Simulation summary

Q: What does SevenNet-0 (machine-learned potential) give for Ca2LaIr intermetallic (Cmcm)?
A: The lowest Γ-point phonon frequency excluding acoustic modes (imaginary reported as negative) is 40.57 cm⁻¹.

Task: estimate the SG4 result for Cd3SbI3 (Pm).
Answer: lowest Γ-point phonon frequency excluding acoustic modes (imaginary reported as negative) 18.50 cm⁻¹

Q: What does HSE06+D3(BJ) give for C9H5N (P-1) (+3% biaxial strain in the (010) plane) (remark: doubtful: the cell may not be fully relaxed)?
A: The theoretical band gap E_g is 3.80 eV.

Task: estimate the rVV10 result for Hf3S4Te2 (C2/m).
Answer: theoretical band gap E_g 0.00 eV

Q: What does HSE06+D3(BJ) give for Hf2SnSSe5 (P3m1)?
A: The theoretical band gap E_g is 1.09 eV.

Q: What does r²SCAN give for the vanadium gallium germanide V4GaGe (P4/mmm)?
A: The unit-cell edge length a is 3.156 Å, the cell parameter along the c axis is 8.196 Å, the ρ is 7.040 g cm⁻³ and the mean distance to the closest neighbouring atom is 2.585 Å.

Task: estimate the GGA-PBEsol result for VMnAl2 intermetallic (P4/mmm) (+3% biaxial strain in the (001) plane, other dimensions held).
Answer: E_strained − E_unstrained 23.44 meV atom⁻¹ and average in-plane stress (σ_xx + σ_yy)/2 (tensile > 0) 8.889 GPa

Task: estimate the r²SCAN result for Fe4Ni3 (I4/mmm).
Answer: cell volume per atom 11.3 Å^3/atom

Q: What does HSE give for Mg5Zn3S8 (Pm)?
A: The Mg-site bond length averaged over the 4 nearest neighbours is 2.438 Å.

Task: estimate the PET-OMat-S+D3(BJ) (machine-learned potential) result for Ga2SSeTe (Pm) (remark: without LO-TO splitting).
Answer: top zone-centre optical mode 369 cm⁻¹

Q: What does PET-MAD-S 1.6 (machine-learned potential) give for Ba2IrCuIn4 intermetallic (Amm2)?
A: The lowest Γ-point phonon frequency excluding acoustic modes (imaginary reported as negative) is 56.74 cm⁻¹.

Q: What does LDA give for the thallium chromium fluoride Tl2CrF6 (P-3m1)?
A: The cell volume per atom is 13.8 Å^3/atom.

Task: estimate the r²SCAN result for the hafnium niobium tungsten carbide Hf2Nb2WC5 (R-3m).
Answer: cell volume per atom 11.5 Å^3/atom

Q: What does PET-MAD-S 1.6 (machine-learned potential) give for KBaP (F-43m)?
A: The lowest Γ-point phonon frequency excluding acoustic modes (imaginary reported as negative) is 117.4 cm⁻¹.

Q: What does SevenNet-0 (machine-learned potential) give for the yttrium gallium bromide YGaBr6 (Fm-3m)?
A: The aggregate compressional wave velocity V_P is 3.689 km s⁻¹, the v_t (polycrystal) is 2.012 km s⁻¹ and the elastic-constant Debye temperature T_D is 196.2 K.

Task: estimate the HSE result for Ga2STe2 (Imm2) (+1.5% biaxial strain in the (100) plane).
Answer: unit-cell edge length a 4.129 Å, cell parameter along the b axis 12.18 Å, cell parameter along the c axis 6.005 Å, ρ 4.694 g cm⁻³, mean distance to the closest neighbouring atom 2.405 Å and ε_zz (z normal to the (100) plane) -0.253 %